Simulation summary

| compound | symmetry | system | theory | remark | result |
|---|---|---|---|---|---|
| BPSG (Si<sub>28</sub>B<sub>6</sub>P<sub>4</sub>O<sub>75</sub> model, Si:B:P = 14:3:2) | - | reaction Si-O + H2S → Si-SH + H-O of one molecule with one Si-O bond, single 1.62 Å bond picked for low TS energy, attacked Si 4-fold coordinated by O, leaving O 2-fold coordinated by Si, bond angle at that O 144° | rev-vdW-DF2 on r2SCAN+rVV10 geometries | barely checked against measurements; the glass is a bond-switching model; probably about 0.2 eV too low, to judge by coupled cluster on molecules | transition state energy E<sub>TS</sub> (referenced to the free gas and pristine glass) 1.03 eV; activation energy relative to the molecule's lowest-energy state next to the bond 1.31 eV |
| the aqueous cleavage of the Si-N bond of Si(NHSiH3)(OH)2-NHSiH3 (a cluster model of silicon nitride) by acid hydrolysis with H3O⁺ | - | 3 further explicit waters, etchant at 1 mol/L, associative path | ωB97M-V/C-PCM//B3LYP-D4 | this method missed its lab check; in ωB97M-V/SMD it lies below a neighboring minimum, so is no barrier from that side | ΔG of TS2 vs. separated reactants (H transfer, 25 °C) 32.2 kJ mol⁻¹ |
| BP | F-43m | interstitial Cu at the P core of the 30° Shockley partial, Burgers vector 1/6⟨112⟩, line along ⟨110⟩, glide plane (111), core structure: glide set, with its core atoms paired along the line, one defect per 12.8 Å of line | DFT (r2SCAN) | - | nearest-neighbor distance of Cu in bulk, q = +1 2.05 Å; q_Löwdin(Cu), bulk, defect charge +1 1.04 e |
| c-BN | - | C–vacancy complex (C<sub>N</sub>–V<sub>B</sub>), charge -1, spin 1/2, about Cs symmetry, nucleus: N with 4 B at 1.55 to 1.59 Å, 2.48 Å from the atom with the most spin, mean of 2 alike | hybrid DFT (HSE06) | - | ¹⁴N principal hyperfine coupling constant (smallest in magnitude) 3.11 MHz; ¹⁴N principal hyperfine coupling constant (middle by magnitude) 3.16 MHz; ¹⁴N HFC tensor principal value of greatest magnitude 8.20 MHz; core-polarization contribution to the ¹⁴N isotropic hyperfine coupling constant -1.53 MHz |
| amorphous Ga-Zn mixed oxide with a molar Ga-to-Zn ratio of 2:1 | - | H atom (neighbours Ga at 1.56 Å (which has 3 O), Zn at 2.24 Å (3 O); nearest O at 2.64 and 2.70 Å) at an O vacancy holding one H (charge +1; as H on metal; the missing O was bonded to 2 Ga and 1 Zn; nearest metals Ga at 1.8 Å, Zn at 2.1 Å, Ga at 2.7 Å, Ga at 3.6 Å and Ga at 3.6 Å) | LAK on r2SCAN geometries | such values missed their lab check, which had only other elements; a learned potential made the glass | C_Q(²H) 0.077 MHz; asymmetry parameter η of the electric field gradient tensor 0.15 |
| a 6-atom Mg cluster on Ru(0001), with a full layer of H in fcc hollows | - | unreacted with the surface | r2SCAN+rVV10 | this method missed its lab check | energy of the heaped or upright form relative to the flat-lying form 0.30 eV |
| monoclinic ZrO2 | P21/c | Cl on O's site next to La on Zr's site, in its lowest form at each charge | hybrid DFT (HSE06) | its two charges lie on unlike sites or axes; it may have changed its form; not checked against measurements | ε(+2/0) − E<sub>VBM</sub> at -2% biaxial (001) strain 1.029 eV |
| amorphous In-Ga-Zn oxide (In:Ga:Zn = 1:4:1) | - | Ga atom (bonded to 4 O at 1.85 to 1.86 Å), defect-free, quenched sample 8 | r2SCAN with semicore states | such values missed their lab check; a learned potential made the glass | ⁷¹Ga quadrupole coupling constant (C_Q) -13.0 MHz |
| bare alpha-Al<sub>2</sub>O<sub>3</sub>(0001) | - | reaction AlCl3(NMe3)* + NMe3(g) → AlCl3(NMe3)2* at a top Al atom (originally bonded to 3 O), 1.37 nm² slab cell | rev-vdW-DF2//r2SCAN+rVV10 | not checked against measurements; a state may be metastable | reaction energy of the ligand uptake step -0.21 eV |
| amorphous In-Zn mixed oxide with a molar In-to-Zn ratio of 1:3 | - | Zn atom (bonded to 4 O; 2.64 Å from the defect) at an O vacancy (charge 0; the missing O was bonded to 2 In and 1 Zn; nearest metals In at 2.0 Å, In at 2.1 Å, Zn at 2.6 Å, Zn at 2.8 Å and Zn at 3.4 Å) | DFT (r2SCAN) | not checked against measurements; a learned potential made the glass; it may ionize in a larger cell; with the core hole its sign may differ | initial-state ΔBE(Zn 1s) vs. the Zn mean in the defect-free film 0.21 eV; initial-state Zn 1s core-level binding energy shift relative to the same atom in the defect-free structure 0.44 eV |
| zinc-blende InP | - | Cd–Cd complex (Cd<sub>In</sub>–Cd<sub>In</sub>), charge -1, spin 1/2, about C2v symmetry, nucleus: P with 3 In at 2.54 to 2.55 Å and 1 Cd at 2.58 Å, 4.14 Å from the atom with the most spin, mean of 2 alike | hybrid DFT (HSE06) | probably depends on the cell's size; the isotropic part lacks core polarization | weakest principal phosphorus-31 hyperfine coupling 14.2 MHz; ³¹P A-tensor principal component of second-largest magnitude 15.2 MHz; ³¹P principal hyperfine coupling constant (largest in magnitude) 130 MHz |
| freestanding (100)-oriented ZrO<sub>2</sub> thin film 6 cation layers thick, cut from the ferroelectric orthorhombic Pca2_1 phase | - | polarization along c, 1×2 supercell of 51 Å², unpassivated, 2 Sm on Zr sites plus 1 V_O, dopants in the central layers | r2SCAN+rVV10 | not checked against measurements; the doped film is only metastable | average bond-vector distortion on doping, cation layer 1 from the surface, two-face average 0.18 Å; average bond-vector distortion on doping, cation layer 2 from the surface, two-face average 0.23 Å; average bond-vector distortion on doping, cation layer 3 from the surface, two-face average 0.27 Å |
| monolayer WSe<sub>2</sub> | - | recoil ejection of Se from the surface, kick 50° from the outward normal at a random open azimuth to the outermost Se, which has 3 Se-W bonds to the surface, 1.51 nm² cell at 0 K, single trajectory after a 7.022 eV recoil | r2SCAN molecular dynamics | - | increase in potential energy at t = 21.75 fs 2.37 eV; increase in potential energy at t = 52.2 fs 5.23 eV; increase in potential energy at t = 91.16 fs 5.85 eV; increase in potential energy at t = 127.16 fs 6.04 eV; increase in potential energy at t = 175.16 fs 5.96 eV; increase in potential energy at t = 217.16 fs 5.74 eV |
| freestanding (101)-oriented monoclinic HfO<sub>2</sub> (P21/c) thin film with a thickness of 8 cation layers | - | H<sub>2</sub>O uptake: 3 per 41 Å² per face | one-shot HSE06 on r2SCAN+rVV10 orbitals and geometries | not checked against measurements; sensitive to the arrangement of H | shift in bulk-based ionization potential from the bare-slab value (averaged over both surfaces) -0.24 eV |
| w-AlN | - | Hf–S complex (Hf<sub>Al</sub>–S<sub>N</sub>), charge +1, spin 1/2, about Cs symmetry, nucleus: N with 3 Al at 1.86 to 1.88 Å and 1 Hf at 2.11 Å, 2.11 Å from the atom with the most spin | hybrid DFT (HSE06) | - | ¹⁴N principal hyperfine coupling constant (smallest in magnitude) 3.15 MHz; ¹⁴N principal hyperfine coupling constant (middle by magnitude) -3.18 MHz; ¹⁴N HFC tensor principal value of greatest magnitude -3.46 MHz; core-polarization contribution to the ¹⁴N isotropic hyperfine coupling constant -1.28 MHz |
| rutile SnO<sub>2</sub> | - | Sn-site Au (Au<sub>Sn</sub>), total magnetic moment 1 μB for q = 0 and 2 μB for q = -1 | HISS | the spin is unsure; this method missed its lab check | acceptor ionization energy (0/1-) 2.97 eV; (0/1-) defect level below the bottom of the conduction band 1.08 eV |
| c-Si | - | substitutional S (S<sub>Si</sub>), charge +1, spin 1/2, about Td symmetry, nucleus: Si with 4 Si at 2.35 to 2.36 Å, 4.5 Å from the atom with the most spin, mean of 6 alike | DD-PBE0 on HSE06 geometries | the isotropic part lacks core polarization | Si-29 contact hyperfine constant -3.63 MHz; silicon-29 dipolar hyperfine coupling constant (A∥ − A<sub>iso</sub>)/2 0.07 MHz |
| p(2×2) asymmetric-dimer phase of clean Si<sub>0.5</sub>Ge<sub>0.5</sub>(100) | - | Al atom (in C4H10AlO; bonded to O and C, and to Ge of the surface) of reacted AlMe2(OiPr) (split into C4H10AlO (on Ge and Si) and CH3 (on Si)), at a coverage of 0.82/nm² | PBEsol ΔSCF on r2SCAN+rVV10 geometries | not checked against measurements; one random arrangement of the alloy; other products may be lower | Al 2p3/2 core-electron binding energy shift (ΔCEBE) from Al attached to O and 2 C in gaseous (CH3)2AlOCH(CH3)2 -0.46 eV |
| hydroxylated β-Ga2O3(010), with 5.8 terminal OH and 5.8 bridging OH per nm² | - | C atom (in C8H26HfN4; bonded to 3 H and N; one of 8 alike) of reacted Hf(NMe2)4 (turned into C8H26HfN4 (with H2 from the slab, on O)), coverage 0.73 per nm² | PBEsol ΔSCF on r2SCAN+rVV10 geometries | not checked against measurements; other products may be lower | core-level shift of C 1s, referenced to C bonded to 3 H and N in isolated Hf(NMe2)4, mean of 8 such atoms -0.13 eV |
| initially clean W(110) carrying 14.2 F per square nanometre | - | one impact of a neutral 25 eV Ar atom, θ<sub>i</sub> = 0°, impact parameters 1.68 Å to F (1.6 Å above the top) and 1.37 Å to F (1.3 Å above the top), T = 0 K, depth zero at the host's topmost atom and positive inward | r2SCAN molecular dynamics | one trajectory, not a mean | E<sub>kin</sub>,slab(t = 158.2 fs) 5.44 eV; E<sub>kin</sub>,slab(t = 498 fs) 5.62 eV |
| SnSSe/HfSe<sub>2</sub> heterobilayer (top/bottom) in AbC/AcB stacking, upper layer Se-Sn-S bottom to top | - | stacking sequence read from the bottom up, capital letters denote anions, lattice-matched by strain | HSE06-D3(BJ) on r2SCAN+rVV10 geometries | not checked against measurements | electrostatic potential offset between vacuum plateaus (top minus bottom) -293.6 mV |
| the aqueous equilibrium [Ce(C6H4O2)2(H2O)4]⁻ ⇌ [Ce(C6H4O2)2(OH)(H2O)]²⁻ + 2 H2O + H⁺ | - | ligand, in any protonation state: catecholate | r2SCAN-D4/SMD//B3LYP-D4 with 12 explicit outer waters | the same calculation in ωB97M-V/SMD missed its lab check; the method's mean absolute error on like measurements is 2.6 log units; Ce's f orbital was held fixed, which can move it by several kJ/mol | pKa value at 25 °C 11.1 |
| TiO<sub>2</sub>(101) (anatase, clean surface) | - | C atom (in C6H14N; bonded to 3 H and C; one of 4 alike) of the adsorbed product of the step SiH3* → SiH2* + H* (earlier: SiH3(NiPr2) dissociates at its bond to NiPr2), at a coverage of 0.86/nm² | PBEsol ΔSCF on r2SCAN+rVV10 geometries | not checked against measurements; the product may have lower forms | C 1s XPS chemical shift referenced to the C atom bonded to C and 3 H in the free SiH<sub>3</sub>(NiPr<sub>2</sub>) molecule -0.70 eV |
| surface reaction Ir(CH<sub>2</sub>CHCH<sub>2</sub>)(CO)<sub>3</sub>(ads) → Ir(CO)<sub>3</sub>(ads) + CH<sub>2</sub>CHCH<sub>2</sub>(ads) on Ir(211) at an initial CH<sub>2</sub>CHCH<sub>2</sub> coverage of 2.2 nm⁻² | - | slab cell with a surface area of 1.82 nm² | harmonic transition-state theory on r2SCAN+rVV10//rev-vdW-DF2 | the same calculation in rev-vdW-DF2 missed its lab check on clean surfaces' barriers; only an estimate, as no saddle converged; may be too fast, as any rise to the separated fragments isn't counted | log10(s<sub>r</sub>) at 300 °C, with s<sub>r</sub> the reactive sticking coefficient without blocking by the layer 0.0 |